Crystal & System & Functional & Remark & Surface excess energy per unit area relative to the parent crystal and gaseous O$_2$ at 0 K, averaged over both sides [J m⁻²] & Total energy referenced to the bulk monoclinic (P21/c) crystal and isolated O$_2$ molecules at T = 0 K [meV per cation] & E$_{vac}$(P+ face) − E$_{vac}$(P− face) [eV] \\
\hline
a free-standing (001) film of 6 cation layers cut from polar orthorhombic (Pca21) HfO2 & polar axis c, with 2 × (O added as a peroxide) on each face per 26 Å² cell, faces named by its polarization as cut & HSE06 on r2SCAN+rVV10 geometries & not checked against measurements; the film left that phase as it relaxed, and what it became depends on the search & 1.979 & 611.7 & 0.00 \\